Computed values

| Compound | Symmetry | System | Theory | Remark | Result |
|---|---|---|---|---|---|
| gas-phase dissociative electron attachment e⁻ + AsMe2(NHMe) → AsMe2 + NHMe⁻ | - | - | CCSD(T)//ωB97X-D3(BJ) | not checked against measurements | thermochemical threshold Eth(0 K) 2.28 eV |
| (0001)-oriented wurtzite Al0.67Sc0.33N between shorted (111)-oriented platinum electrodes | - | 8 cation planes thick, ordered alloy with zigzag chains of the rarer cation, fcc Pt strained to fit the film, abrupt single-domain model, with 1/3 N removed for each outermost cation at its top interface, polarized away from the top interface | r2SCAN+rVV10 | not checked against measurements; includes any change in the interface's reconstruction | energy change from the stoichiometric interface (relative to N2 at 0 K, uncorrected) 1.30 eV per N removed |
| gas-phase ion-pair formation e⁻ + NHMe → NMe⁺ (rearranged) + H⁻ + e⁻ | - | parent molecule: methylaminyl radical | PBE0-D3(BJ)//ωB97X-D3(BJ) | not checked against measurements | thermochemical threshold Eth(0 K) 10.57 eV |
| H interstitial near the Al2O3/GaN(0001) interface | - | 0.8 Å into the GaN from interface 2, the N face, (000-1), of GaN against Al2O3, bonded to 1 N at charge +1, bonded to 3 Al at charge -1 | HISS | one site in one model; shallow levels aren't counted; its depth differs with its charge | lowest-energy charge state with the Fermi level at the GaN valence band edge 1 e; lowest-energy charge state with the Fermi level at the GaN CBM -1 e |
| Ge(100)-(2×1), with one H on each dimer atom | - | etch step (*Ge)2(*GeH)GeF + HF(g) + NH3(g) → (*Ge)2GeF2 + *GeH2 + NH3(g) (HF breaking the Ge-Ge dimer bond, with NH3 as the proton's relay), 1.28 nm² cell | rev-vdW-DF2//r2SCAN+rVV10 | not checked against measurements | E_coads (both molecules before reaction, negative when bound) -1.06 eV; energy of reaction for infinitely separated reactants and products -0.54 eV; energy of the adsorbed products relative to the separated reactants -0.79 eV; desorption energy of the gas-phase product 0.26 eV |
| amorphous gallium zinc oxide with an atomic Ga:Zn ratio of 2:1 | - | Ga atom (bonded to 4 O; 2.36 Å from the defect) at an O vacancy holding one H (charge -1; as H on metal; the missing O was bonded to 3 Ga; nearest metals Ga at 1.8 Å, Ga at 2.4 Å, Ga at 2.5 Å, Ga at 2.6 Å and Zn at 3.0 Å) | LAK on r2SCAN geometries | such values missed their lab check; a learned potential made the glass; metals trap two of the electrons, and in HSE06 such forms are almost never as stable as charge +1 | ⁷¹Ga quadrupolar coupling constant C_Q 27.7 MHz |
| alpha-quartz SiO2 | P3221 | As on Si's site next to C on Si's site, charge 0, spin 1/2, about C1 symmetry, nucleus: O with 1 Si at 1.62 Å and 1 As at 1.81 Å, 1.81 Å from the atom with the most spin | r2SCAN on HSE06 geometries | this charge is never the stable one; in a test radical the isotropic part was over 25% off the all-electron value | ¹⁷O A_iso -126 MHz; electron–nuclear dipolar coupling constant T for ¹⁷O (A∥ = A_iso + 2T) -35.8 MHz |
| low-density amorphous InGaZnO4 (5.53 g/cm³) | - | Ga atom (bonded to 5 O at 1.89 to 2.14 Å), defect-free, quenched sample 3 | r2SCAN with semicore states | such values missed their lab check; a learned potential made the glass | ⁷¹Ga quadrupolar coupling constant C_Q 12.6 MHz |
| cyclo[CCHCHCHCHCH] adsorbed on Si-terminated tetragonal MoSi2(112) precovered with 16.9 Si per nm² | - | 1.24 nm² cell | rev-vdW-DF2 | the surface itself rearranges; the layer rearranges into a lower form than its reference; the layer has a lower arrangement that the search missed | shortest C-Si distance (adsorbate C, surface Si) 1.89 angstrom; longest C–C bond in the adsorbed species 1.41 angstrom |
| θ-CuGa2 | - | averaged over orientations, single crystal with fully diffuse surfaces | r2SCAN + a Boltzmann size-effect model | not checked against measurements; its bulk resistivity comes from a calculation that missed its lab check | electrical resistivity at T = 295 K for a square cross-section interconnect line with 5 nm width 28.1 micro-ohm cm; electrical resistivity at T = 295 K for a square cross-section interconnect line with 10 nm width 17.7 micro-ohm cm; electrical resistivity at T = 295 K for a square cross-section interconnect line with 20 nm width 12.4 micro-ohm cm; electrical resistivity at T = 295 K for a square cross-section interconnect line with 50 nm width 9.24 micro-ohm cm |
| reaction Ru(acac)2(CO)2* → Ru(acac)(CO)2* + acac* on Ru(0001) precovered with 1.3 acac per nm² | - | 1.59 nm² cell, acac: acetylacetonate | harmonic transition-state theory on optB88-vdW//rev-vdW-DF2 | the same calculation in rev-vdW-DF2 missed its lab check on clean surfaces' barriers; the barrier may be too high, as the path starts above the reactants' lowest state; any barrier to entering the layer is left out; the saddle is mainly another motion than the bond's breaking; may be too fast, as any rise to the separated fragments isn't counted | log10 of the reactive uptake coefficient at 300 °C, excluding site blocking by the layer 0.0 |
| oxygen–palladium neutral-atom pair in isolation | - | lowest electronic state found, classical scattering by the repulsive part of the potential, by centre-of-mass energy | scalar-relativistic LDA | not checked against measurements | diffusion cross section at 100 eV 2.59 Å²; diffusion cross section at 300 eV 1.58 Å²; diffusion cross section at 1000 eV 0.824 Å²; diffusion cross section at 3000 eV 0.378 Å² |
| β-SiC | - | V_C–V_C center, 3C polytype, charge +1, spin 1/2, about Cs symmetry, nucleus: Si with 2 C at 2.02 Å and 3 Si at 2.38 to 2.63 Å, 2.63 Å from the atom with the most spin | HSE06 | the isotropic part lacks core polarization | Fermi-contact hyperfine coupling a for silicon-29 100 MHz; anisotropic part b of the silicon-29 hyperfine interaction (where A∥ = a + 2b) -8.63 MHz |
| amorphous GaF3 | - | vacancy left by removing a top Ga atom (originally bonded to 5 F) and 3 F, 1.39 nm² cell | ωB97M-V//r2SCAN+rVV10 | not checked against measurements; one site of one small amorphous model | change in energy once the other metal atoms can change sites -0.14 eV |
| zinc blende GeSi | F-43m | Mg_i | HSE06 | - | shortest Mg–Si separation, defect charge +2 2.53 angstrom; shortest Mg–Si separation, defect charge +1 2.53 angstrom |
| gas-phase reaction BiH2(NEt2) → BiH2(NHEt) + C2H4 | - | - | r2SCAN-D4//PBE0-D3(BJ) | not checked against measurements | ΔH‡ (298 K), one step 217.4 kJ/mol |